Computed values

Compound & Case & Functional & Remark & Result \\
\hline
near-interface H interstitial in GeO2/Ge(110) & amorphous GeO2 layer, 4.8 Å away from interface 2, bonded to 1 oxygen atom(s) when the charge is +1 and 1 when it is -1 & TASK & one site in one model; one charge is only metastable; the H stays a proton, with its electrons on the stack's own atoms; its depth differs with its charge; the same calculation in HSE06 missed its lab check & transition level above valence band of Ge (+1/0) 1.06 eV; transition level above valence band of Ge (+1/-1) 0.77 eV \\
near-interface O interstitial in Al2O3/Ge(001) & 0.5 Å into the Ge from interface 2, the lower (001) face of Ge against Al2O3, bonded to 3 Ge at charge 0, bonded to 1 Al + 2 Ge at charge -2 & TASK & one site in one model; includes a wider rearrangement of the stack; the defect moves or rebonds away from this site; not converged with the cell's size; its depth differs with its charge; the same calculation in HSE06 missed its lab check & transition level above valence band of Ge (0/-2) 0.70 eV \\
near-interfacial oxygen vacancy in the HfO2/Ge(001) system & 0.2 Å into the amorphous HfO2 from interface 2, the lower (001) face of Ge against HfO2, at a site bonded to 2 Ge + 1 Hf & HSE06 & one site in one model; one charge is only metastable; includes a wider rearrangement of the stack; a lower structure may be missing; this method missed its lab check & transition level above valence band of Ge (+2/0) -0.29 eV; transition level below conduction band of Ge (+2/0) 0.96 eV; transition level above valence band of amorphous HfO2 (+2/0) 1.50 eV; transition level below conduction band of amorphous HfO2 (+2/0) 4.06 eV \\
V_Si close to the interface between pseudomorphic Ge and Si(001) & d = 2.1 Å into Si from interface 1, 4 bonded Si neighbours & TASK & one site in one model; one charge is only metastable; the defect moves or rebonds away from this site; a nearby site is lower; a lower state of another sort isn't counted; the same calculation in HSE06 missed its lab check & transition level above valence band of Ge (0/-1) -0.87 eV \\
Ge vacancy near the SiO2/Ge(001) interface & d = 7.7 Å into Ge from interface 1, 4 bonded Ge neighbours & TASK & one site in one model; not converged with the cell's size; the same calculation in HSE06 missed its lab check & transition level above valence band of Ge (-1/-2) 0.16 eV; transition level above valence band of Ge (-2/-3) 0.64 eV \\